First-principles data

Within r2SCAN+rVV10, PtGeTe4 in C2/m, no. 12 is found to have a permittivity at 633 nm (ε1) of -7.0 and a permittivity at 633 nm (ε2) of 29. Within DFT-r2SCAN, In3RhCa3Ge2 in P-62m, no. 189 is found to have an electrons per atom (filled shells, Ge 4s) of 1.5, a band centre from the Fermi level (filled shells, Ge 4s) of -8.10 eV, an electrons per atom (filled shells, Ge 4p) of 3.6 and a band centre from the Fermi level (filled shells, Ge 4p) of -1.93 eV. Bi2Ni4Zr2HfSb2 in I-42m, no. 121 was studied in DFT-r2SCAN, where its energy above hull equals 0.0 meV/atom, its cohesive energy equals 4.75 eV/atom, its density equals 9.18 g/cm³ and its formation energy with spin-orbit coupling equals -0.548 eV/atom. ZrCu2Ba2Se5 in C2/m, no. 12 was studied in r2SCAN+rVV10, where its mean Bader basin volume (Ba) equals 26.1 Å³, its mean Bader basin volume (Cu) equals 13.9 Å³, its mean Bader basin volume (Zr) equals 13.9 Å³ and its mean Bader basin volume (Se) equals 30.5 Å³. Within DFT-r2SCAN, Ag3SbI2F6 in C2/m, no. 12 is found to have a mean Bader basin volume (Ag) of 23.4 Å³, a mean Bader basin volume (Sb) of 8.3 Å³, a mean Bader basin volume (I) of 39.5 Å³ and a mean Bader basin volume (F) of 15.7 Å³. VMg6H16 in Fm-3m, no. 225 was studied in DFT-r2SCAN, where its mean Bader charge (Mg) equals 1.70 e, its mean Bader charge (V) equals 1.39 e and its mean Bader charge (H) equals -0.73 e. Ca6As2ON in P4/mmm was studied in DFT-r2SCAN, where its electrons per atom (filled shells, As 4s) equals 1.8, its band centre from the Fermi level (filled shells, As 4s) equals -11.76 eV, its electrons per atom (filled shells, As 4p) equals 4.9, its band centre from the Fermi level (filled shells, As 4p) equals -3.75 eV, its electrons per atom (filled shells, O 2p) equals 5.4 and its band centre from the Fermi level (filled shells, O 2p) equals -6.37 eV. ZrBa2OSe3 in Immm, no. 71 was studied in r2SCAN+rVV10, where its shear modulus equals 31.3 GPa, its Young's modulus equals 81.2 GPa, its Poisson ratio equals 0.30, its density equals 5.52 g/cm³, its hydrostatic bulk modulus equals 66.4 GPa and its universal anisotropy index equals 2.9.